crystal	case	theory	remark	result
am-InGaZnO4	O atom (bonded to 2 In and 2 Ga; 2.94 Å from the defect) at an O vacancy holding two H (charge 0; as two H on metals; the missing O was bonded to 3 In and 1 Zn; nearest metals In at 2.1 Å, In at 2.3 Å, Zn at 2.3 Å, In at 2.4 Å and Zn at 2.9 Å)	LAK on r²SCAN geometries	such values missed their lab check; a learned potential made the glass; includes a lasting rearrangement of the glass	C_Q (e²qQ/h) of ¹⁷O 1.84 MHz
bare W(110) surface	reaction HfCpCl3 → Hf(C5H5)Cl2* + Cl* (HfCpCl3 = trichloro(cyclopentadienyl)hafnium) at a full inhibitor layer of aniline (bound by aniline → C6H6N* + ½ H2; 2.0 per nm²), less one molecule per cell,, 1.48 nm² cell, gas at 10 Pa	transition-state theory on optB88-vdW//r²SCAN+rVV10	not checked against measurements; an upper limit; with estimated vibrations	log10 of net reaction events per site per second at 150 °C, disregarding competing reactions 4.1; log10 of net reaction events per site per second at 250 °C, disregarding competing reactions 4.1; log10 of net reaction events per site per second at 350 °C, disregarding competing reactions 4.0